Simulation summary

Re₃InSe₄Br₂ in C2/m, #12
functional: r2SCAN+rVV10
energy of formation: -0.55 eV/atom

ScSbSe₂S in Pnma, #62
functional: r2SCAN+rVV10
energy of formation: -1.15 eV/atom

PtHgF₆ in R-3, #148, no spin
functional: DFT-r2SCAN
energy of formation: -1.59 eV/atom

orthorhombic LiO₂
functional: DFT-r2SCAN
energy of formation: -0.99 eV/atom

CaIrO4 in Fdd2
functional: DFT-r2SCAN
energy of formation: -1.52 eV/atom

Mn₂NaO₄ in Imma, #74
functional: r2SCAN+U
energy of formation: -1.95 eV/atom

Ni₃Mg₂O₅ in R-3m, #166
functional: DFT-r2SCAN
energy of formation: -1.89 eV/atom

ZnLi₂O₂ in I-42d, #122
functional: r2SCANh
energy of formation: -1.78 eV/atom

IrCs₂O₃ in Immm, #71
functional: r2SCAN+rVV10
energy of formation: -1.30 eV/atom

Zn₂(OH)₄·5H₂O in C2, #5
functional: r2SCAN+rVV10
energy of formation: -1.12 eV/atom

Sc₂Ca₂CAs₂ in I4/mmm, #139
functional: DFT-r2SCAN
energy of formation: -1.24 eV/atom

V₁₁Rb₆O₂₈ in Cm, #8
functional: r2SCAN+U
energy of formation: -2.42 eV/atom

GdNbVN4 in Cmc21
functional: DFT-r2SCAN
energy of formation: -1.32 eV/atom

Ti₃In₂TeO₁₂ in Cmm2, #35
functional: DFT-r2SCAN
energy of formation: -2.40 eV/atom

CoNiPt5 in Amm2
functional: DFT-r2SCAN
energy of formation: -0.10 eV/atom

SnRhZr in P-62c, #190
functional: DFT-r2SCAN
energy of formation: -0.84 eV/atom

Zn₃Se₃·8H₂O in P2₁, #4
functional: r2SCAN+rVV10
energy of formation: -0.99 eV/atom

Y₂CaTe₄ in P-3m1, #164
functional: r2SCAN+rVV10
energy of formation: -1.69 eV/atom

GaZn₂Se₂ in Pmm2, #25
functional: r2SCAN+rVV10
energy of formation: -0.57 eV/atom

YSc3O6 in P63/m
functional: DFT-PBE
energy of formation: -3.51 eV/atom

Al₇Pt₄Ni₅ in P-43m, #215
functional: DFT-PBE
energy of formation: -0.73 eV/atom

GaSr₂SbO₆ in P2₁/c, #14
functional: DFT-PBE
energy of formation: -2.18 eV/atom

Cs2PdI2Br2 in Cmmm
functional: r2SCAN+rVV10
energy of formation: -1.24 eV/atom

Fe₃Ba₈N₈ in C2/m, #12
functional: DFT-r2SCAN
energy of formation: -0.69 eV/atom